Simulation summary

Task: estimate the PBEsol result for a Co_Zn center in N2Sc3Zn (P63/mmc) (1 in 8).
Answer: density of states within about 0.4 eV of the Fermi level 0.523 states/eV per atom and spin polarisation near the Fermi level -6.69 %

Q: What does r2SCAN+rVV10 give for Pb2RhSc3Y3 (P-62m) (remark: doubtful: the average over energy may be far from the value at the Fermi level itself, and can even change the other way)?
A: The density of states within about 0.4 eV of the Fermi level is 1.010 states/eV per atom.

Task: estimate the LDA result for Na substituting for Ba in trigonal BaSi2 (P-3m1) (16.7% Na).
Answer: density of states within about 0.4 eV of the Fermi level 0.316 states/eV per atom

Task: estimate the HISS result for a V_Ta^{0} center (next to 2 Pd and 12 Ta) in Pd2Ta3 (I4/mmm) (25-atom cell).
Answer: density of states within about 0.4 eV of the Fermi level 0.542 states/eV per atom

Task: estimate the PBEsol result for ScTe (P63/mmc).
Answer: density of states within about 0.4 eV of the Fermi level 0.622 states/eV per atom

Q: What does r2SCAN+SOC give for As2Sc6Se3Si (C2/m)?
A: The density of states within about 0.4 eV of the Fermi level is 0.333 states/eV per atom.

Task: estimate the PBEsol result for a W_Nb center in AlIr2NbSr (I-4m2) (1 in 5).
Answer: density of states within about 0.4 eV of the Fermi level 0.791 states/eV per atom

Task: estimate the r²SCAN result for a neutral In-on-Al antisite (3-fold site) in In4Al2N5As (Cm) (36-atom cell).
Answer: density of states within about 0.4 eV of the Fermi level 0.062 states/eV per atom